At the r²SCAN level, polar orthorhombic HfO2 (space group Pca2_1) with compensating V_O on 1.56% of O sites and La on 6.25% of cation sites, the dopants filling adjacent cation planes normal to the b axis in turn (stress-free conditions, Hf30La2O63 computational cell, concerted polarization reversal of the whole cell via the tetragonal state) (remark: not checked against measurements; the tetragonal structure is distorted) shows a switching barrier of 70.6 meV per formula unit, an energy of the reversed state relative to the start, with the dopants left in place of 26.6 meV per formula unit and a spontaneous polarization (half the charge switched along c) of 46.4 μC/cm².